When the (100) surface of K2PdS2 (space group Immm) (7.2 Å film) is calculated with SCAN+rVV10, the ionization potential (IP) is 3.13 eV.
We ran DFT-HSE06 on the point defect W<sub>Ti</sub> (site 1 of 2) in Ti<sub>2</sub>NbMo<sub>3</sub>N<sub>6</sub> (space group R3, #146) (1 in every 8 substituted) (remark: doubtful) and found that its substitution energy is 2.92 eV.
We ran r²SCANh on the point defect Mg<sub>Si</sub> in orthorhombic SiSe<sub>2</sub> (1 in every 12 substituted) and found that its calculated largest energy gap near the Fermi level is 2.070 eV, its total spin moment per cell is 1.978 Bohr magnetons and its largest atomic spin magnetic moment is 0.210 Bohr magnetons. Experimentally, undoped SiSe2 (phase not stated) has a band gap of 2.4 eV.
We ran MACE-MPA-0 (machine-learned potential) on the (10-10) surface of Sr6ZnBi2 (space group P-62m) (7.6 Å film) and found that its surface formation energy is 0.37 J/m2.
When the neutral point defect v<sub>Ga</sub> in Ga<sub>2</sub>S<sub>2</sub>Se (space group I4<sub>1</sub>md, #109) (40-atom host supercell) is calculated with DFT-HSE06, the avg. 1NN radial relaxation around the defect (+ outward, − inward) is -0.434 angstrom and the largest displacement of a host atom is 1.091 angstrom.
When ordered Ag<sub>2</sub>HgSnSe<sub>1.5</sub>S<sub>2.5</sub> (space group P1, #1) is calculated with DFT-HSE06, the calculated bandgap energy is 0.85 eV.
We ran DFT-r2SCAN on the neutral point defect H<sub>i</sub> in WRuNi<sub>2</sub> (space group P4/mmm, #123) (32-atom host supercell) and found that its largest displacement of a host atom is 0.027 angstrom.
We ran DFT-HSE06 on the (010) facet of Pb<sub>2</sub>SnS<sub>3</sub> (space group Pmmn, #59) (t<sub>film</sub> = 12.4 Å) and found that its ionization potential (IP) is 4.20 eV.
We ran DFT-HSE06 on the (100) facet of Ni<sub>7</sub>Al (space group I4/mmm, #139) (t<sub>film</sub> = 8.7 Å) (remark: doubtful: it includes the strain energy of another functional's geometry) and found that its surface formation energy is 1.83 J/m2.
We ran DFT-r2SCAN on MnRh<sub>6</sub>Cd<sub>3</sub>In<sub>2</sub> (space group Cmmm, #65) and found that its density is 10.67 g/cm³, its mean nearest-neighbor separation is 2.734 angstrom, its lattice parameter a is 4.486 angstrom, its lattice constant b is 13.50 angstrom, its unit-cell parameter c is 6.371 angstrom and its mean In–neighbor distance (8 nearest neighbors) is 2.759 angstrom.
We ran DFT-PBEsol on the (100) facet of AgGaO<sub>2</sub> (space group Pna2<sub>1</sub>, #33) (t<sub>film</sub> = 10.9 Å) and found that its surface formation energy is 0.85 J/m2.
We ran DFT-r2SCAN on Sc substituting for Zn in zinc-blende ZnSe (space group F-43m) (1 in 16) and found that its calculated largest energy gap near the Fermi level is 1.971 eV and its calculated energy separation between the highest filled and lowest empty states is 0.000 eV. Experiment gives ZnSe (F-43m) a band gap of 2.7 eV (p-type).
When the point defect Se<sub>S</sub> in SnS (space group P2<sub>1</sub>/m, #11) (1 in every 16 substituted) is calculated with optB86b-vdW, the calculated largest energy gap near the Fermi level is 0.303 eV and the calculated energy separation between the highest filled and lowest empty states is 0.303 eV. In the lab, undoped SnS (Pnma) shows a band gap of 1.09 eV (300 K, indirect).
When ScInSi2O7 (space group C2) is calculated with DFT-PBEsol, the longitudinal acoustic velocity (polycrystalline average) is 7.766 km/s, the transverse sound velocity v<sub>t</sub> of the polycrystalline aggregate is 3.992 km/s and the Θ<sub>D</sub> (elastic) is 584.7 K.
When the point defect Sc<sub>Ti</sub> in TiAg<sub>4</sub> (space group C2/m, #12) (1 in every 6 substituted) is calculated with DFT-r2SCAN, the lattice parameter a is 9.236 angstrom, the lattice constant b is 3.977 angstrom, the unit-cell parameter c is 6.530 angstrom, the ⟨d⟩ from the doped site to its 12 NNs is 2.905 angstrom and the relative change in volume per atom is 0.805 %.
When the neutral point defect v<sub>Ni</sub> in TaRuNi<sub>4</sub> (space group F-43m, #216) (24-atom host supercell) is calculated with GAM, the density of states within about 0.4 eV of the Fermi energy is 1.304 states/eV per atom, the spin polarisation near the Fermi level is -31.44 %, the total spin moment per cell is 6.329 Bohr magnetons and the largest atomic spin magnetic moment is 0.619 Bohr magnetons.
When the neutral point defect H<sub>i</sub> in ScCu<sub>2</sub>O<sub>4</sub> (space group I4<sub>1</sub>/a, #88) (relative to the pure elements, supercell of 28 atoms) is calculated with DFT-PBEsol, the E<sub>f</sub> is -0.13 eV.
When the neutral point defect v<sub>S</sub> (site 1 of 3) in a sheet of PtNb<sub>2</sub>S<sub>6</sub> (relative to the pure elements, supercell of 27 atoms) is calculated with DFT-PBEsol, the E<sub>f</sub> is 2.58 eV.
We ran DFT-r2SCAN on the neutral point defect v<sub>As</sub> (site 2 of 5) in ordered GaP<sub>0.375</sub>As<sub>0.625</sub> (space group Cm, #8) (relative to the pure elements, supercell of 32 atoms) and found that its E<sub>f</sub> is 3.44 eV.
When ordered LiHf<sub>1.5</sub>Zr<sub>0.5</sub>N<sub>3</sub> (space group Cm, #8) is calculated with SCAN (remark: doubtful: it includes the strain energy of another functional's geometry), the formation energy per atom is -1.79 eV atom⁻¹.
We ran DFT-HSE06 on the (110) facet of Na<sub>2</sub>LiRhH<sub>6</sub> (space group Fm-3m, #225) (t<sub>film</sub> = 5.1 Å) and found that its ionization potential (IP) is 6.00 eV.
When BaYAg2 (space group P4/mmm) is calculated with MS-PBEl, the density of states within about 0.2 eV of the Fermi energy is 0.845 states/eV per atom and the average Fermi velocity is 4.246 10⁵ m/s.
When the neutral point defect v<sub>In</sub> (site 4 of 5) in In<sub>5</sub>AlAs<sub>2</sub>Sb<sub>4</sub> (space group Pm, #6) (relative to the pure elements, supercell of 24 atoms) is calculated with DFT (LDA) (remark: doubtful: it includes the strain energy of another functional's geometry), the E<sub>f</sub> is 3.17 eV.
When a (101)-oriented film of Ag<sub>2</sub>In (thickness ≈ 8 Å, indexed as {610} in the underlying cubic cell, Au substituted for the outermost In) is calculated with WC, the E<sub>vac</sub> − E<sub>F</sub> is 4.25 eV.
We ran DFT-r2SCAN on P substituting for Te in a sheet of MoSeTe (1 in 12) and found that its lattice parameter a is 3.421 angstrom, its lattice constant b is 5.928 angstrom, its thickness between the outermost atoms is 3.772 angstrom, its ⟨d⟩ from the doped site to its 3 NNs is 2.382 angstrom and its per-atom area change ΔA/A<sub>0</sub> is -0.461 %.
When the neutral point defect v<sub>Cd</sub> (site 1 of 6) in Cd<sub>6</sub>HgTe<sub>7</sub> (space group P1, #1) (relative to the pure elements, supercell of 28 atoms) is calculated with DFT (LDA), the E<sub>f</sub> is 2.21 eV.
When Mg<sub>3</sub>Te<sub>2</sub>Se (space group Immm, #71) is calculated with DFT-PBEsol, the V/N is 23.9 Å³/atom.
When the neutral point defect Al<sub>Ga</sub> in BeGaAlTe<sub>4</sub> (space group I-4, #82) (relative to the pure elements, supercell of 35 atoms) is calculated with DFT-r2SCAN, the E<sub>f</sub> is -0.36 eV.
When the (100) facet of LiVF<sub>4</sub> (space group Cmmm, #65) (t<sub>film</sub> = 9.6 Å) is calculated with WC, the E<sub>vac</sub> − E<sub>F</sub> is 6.89 eV.
When the point defect Mg<sub>Ti</sub> in r-TiAl<sub>2</sub> (25% Mg substitution) is calculated with DFT-r2SCAN, the lattice parameter a is 3.965 angstrom, the unit-cell parameter c is 24.58 angstrom, the ⟨d⟩ from the doped site to its 12 NNs is 2.873 angstrom and the relative change in volume per atom is 2.547 %.
We ran DFT-PBEsol on Ti4CoAg3 (space group P4/mmm) (remark: doubtful: it relaxed to a cell whose proportions differ from the given one's by over 8%) and found that its V/N is 15.4 Å³/atom.
When the (100) facet of LaRhNiSnSb (space group P4/nmm, #129) (t<sub>film</sub> = 6.6 Å) is calculated with HSE12s+SOC (remark: doubtful: it includes the strain energy of another functional's geometry), the surface formation energy is 1.18 J/m2.